compound & space group & case & method & remark & result \\
\hline
beta-Ga2O3 & C2/m & Hf on Ga's site next to Li on Ga's site, charge +1, spin 1, on the Ga site with 4 O at a mean 1.84 Å and the Ga site with 6 O at a mean 2.00 Å, about C1 symmetry, nucleus: Ga with 6 O at 1.92 to 2.09 Å, 2.02 Å from the atom with the most spin & PBEsol on HSE06 geometries & - & C_Q(⁶⁹Ga) 10.8 MHz; ∫(ρ↑ − ρ↓) dV over the atom's Voronoi cell -0.005 electrons \\
hexagonal gallium nitride & - & complex of Mn on the Ga site and Ca on the Ga site, charge 0, spin 3/2, about Cs symmetry, nucleus: Ga with 4 N at 1.89 to 2.03 Å, 3.3 Å from the atom with the most spin, mean of 2 alike & DD-PBE0 on HSE06 geometries & - & C_Q(⁶⁹Ga) 19.7 MHz; ∫(ρ↑ − ρ↓) dV over the atom's Voronoi cell 0.010 electrons \\
bixbyite In2O3 & Ia-3 & Ga on In's site next to Mg on In's site, charge 0, spin 1/2, on the In site with 6 O at a mean 2.18 Å and the In site with 6 O at a mean 2.19 Å, about C1 symmetry, nucleus: Ga with 6 O at 2.00 to 2.15 Å, part of the defect, 2.15 Å from the atom with the most spin & hybrid DFT (HSE06) & a lower, rearranged state exists & C_Q(⁶⁹Ga) 14.2 MHz; quadrupolar asymmetry parameter η_Q 0.49; ∫(ρ↑ − ρ↓) dV over the atom's Voronoi cell -0.007 electrons; s-orbital spin population in the atom's PAW sphere -0.003 electrons; N_p↑ − N_p↓ in the atom's PAW sphere -0.005 electrons; d-orbital spin population in the atom's PAW sphere -0.001 electrons \\
InGaZnO4 & P2/m & Li on Zn's site next to Zn on Ga's site, Ga and Zn ordered in rows, charge +1, spin 3/2, about C1 symmetry, nucleus: Ga with 5 O at 1.87 to 2.14 Å, 1.91 Å from the atom with the most spin & DD-PBE0 on HSE06 geometries & the sign means little, as η is near 1 & C_Q(⁶⁹Ga) -13.5 MHz \\
w-aluminum nitride & - & complex of Ga on the Al site and B on the Al site, charge +1, spin 1/2, about C1 symmetry, nucleus: Ga with 4 N at 1.93 to 2.04 Å, part of the defect, 3.74 Å from the atom with the most spin & PBEsol on HSE06 geometries & - & C_Q(⁶⁹Ga) 15.7 MHz; ∫(ρ↑ − ρ↓) dV over the atom's Voronoi cell 0.000 electrons \\
monoclinic ZrO2 & P21/c & Ga on Zr's site next to Sc on Zr's site, charge -1, spin 1/2, about C1 symmetry, nucleus: Ga with 6 O at 1.92 to 2.11 Å, part of the defect, 2.11 Å from the atom with the most spin & PBEsol on HSE06 geometries & this charge is never the stable one & C_Q(⁶⁹Ga) 16.7 MHz; ∫(ρ↑ − ρ↓) dV over the atom's Voronoi cell -0.007 electrons \\
θ-Al2O3 & C2/m & Ga on Al's site next to a vacancy of O, charge -1, spin 1/2, on the Al site with 4 O at a mean 1.77 Å and the O site with 3 Al at a mean 1.79 Å, about C1 symmetry, nucleus: Ga with 3 O at 1.91 to 1.99 Å and 1 Al at 2.42 Å, part of the defect, 3.11 Å from the atom with the most spin & DD-PBE0 on HSE06 geometries & - & C_Q(⁶⁹Ga) -49.9 MHz; ∫(ρ↑ − ρ↓) dV over the atom's Voronoi cell 0.165 electrons \\
magnesium oxide & Fm-3m & complex of Sc on the Mg site and Ga on the Mg site, charge +1, spin 1/2, about C2v symmetry, nucleus: Ga with 4 O at 2.02 to 2.17 Å, part of the defect and with the most spin & DD-PBE0 on HSE06 geometries & this charge is never the stable one & C_Q(⁶⁹Ga) -10.4 MHz; ∫(ρ↑ − ρ↓) dV over the atom's Voronoi cell 0.420 electrons \\